crystal	space group	system	functional	remark	result
tetragonal BiCu2LaO2Se2	P4mm, #99	-	r2SCAN+D3(BJ)	-	electron effective mass 0.21 m_e
Hf4Ta3WSi4	I-42m	-	PET-OMat-S (machine-learned potential)	-	bulk modulus 167 GPa
cubic Sn2Rh	Fm-3m, #225	(001)-plane biaxial strain: -2%	N12	-	lowest optical phonon at the zone centre (negative if imaginary) 138.8 cm⁻¹
AlP	I4/m	at 1 GPa	HSE06	doubtful: the cell isn't fully relaxed	density of states within about 0.2 eV of the Fermi level 0.327 states/eV per atom